At the r2SCAN+rVV10 with HSE06 band edges level, cubic LaS(100)/cubic MgO(100) (remark: this method failed a lab check: a barrier's change between two metals on one substrate) shows an electron Schottky barrier of 1.92 eV and a hole Schottky barrier of 4.78 eV.
At the r2SCAN with HSE06 band edges level, an Au/BAs(001) stack (remark: this method failed a lab check: a barrier's change between two contacts on one III–V crystal; this method failed a lab check: a barrier's change between two nitrides or other such compounds on Si or Ge) shows an electron Schottky barrier of 1.21 eV and a hole Schottky barrier of 0.549 eV.
At the r2SCAN+rVV10 with HSE06 band edges level, Fm-3m NdTe(100) on Pnma YF3(010) (remark: this method failed a lab check: a barrier's change between two metals on one substrate; 4f levels left out) shows an electron Schottky barrier of 2.34 eV and a hole Schottky barrier of 7.97 eV.
At the r2SCAN+rVV10 with HSE06 band edges level, cubic Cu(100)/orthorhombic Sr₂Si(001) (remark: this method failed a lab check: a barrier's change between two metals on one substrate) shows an electron Schottky barrier of 0.269 eV and a hole Schottky barrier of 0.523 eV.
According to r2SCAN+rVV10 with HSE06 band edges, orthorhombic IrSi(010)/orthorhombic Al₄CO₄(010) (remark: this method failed a lab check: a barrier's change between two metals on one substrate) has an electron Schottky barrier of 1.88 eV and a hole Schottky barrier of 3.33 eV.
According to r2SCAN+rVV10 with HSE06 band edges, the Pt(001)–KCl(110) (rock salt structure) interface has an electron Schottky barrier of 3.16 eV.
At the r2SCAN+rVV10 with HSE06 band edges level, hexagonal Ti₂AlC(0001)/SiC(110) [F4̄3m], coincidence cell 3 (remark: this method failed a lab check: a barrier's change between two metals on one substrate) shows an electron Schottky barrier of 0.623 eV and a hole Schottky barrier of 1.60 eV.
At the r2SCAN+rVV10 with HSE06 band edges level, the Pt(001)–BaO(110) (rock salt structure) interface shows an electron Schottky barrier of 1.25 eV.